hybrid DFT (HSE06) run on alpha-Ga2O3, substitutional Ir on the Ga site finished: emission FWHM at 300 K for hole capture in charge state 0 = 0.61 eV
hybrid DFT (HSE06) run on rhombohedral BaTiO3 (R3m), Er on Ba's site (remark: this method missed its lab check on levels) finished: emission FWHM at 300 K for hole capture in charge state 0 = 0.69 eV
DD-RSH-CAM run on ordered Mg0.25Zn0.75Se (P-43m), interstitial Si, alloy with ordered site occupancies (remark: a lower state may be missing; a charge may not be stable; this method missed its lab check on levels) finished: emission FWHM at 300 K for hole capture in charge state +1 = 0.62 eV
DD-RSH-CAM run on ordered Ga0.75Al0.25P (P-43m), substitutional vanadium on the Ga site, alloy with ordered site occupancies (remark: this method missed its lab check on levels) finished: emission FWHM at 300 K for hole capture in charge state -1 = 0.27 eV
DD-RSH-CAM run on YAG (Y3Al5O12) (Ia-3d), substitutional K on the Al site, Wyckoff 16a site, 6-fold coordinated by O, mean neighbour distance 1.92 Å (remark: a lower state may be missing) finished: emission bandwidth at 300 K for electron capture by a center of charge -1 = 0.79 eV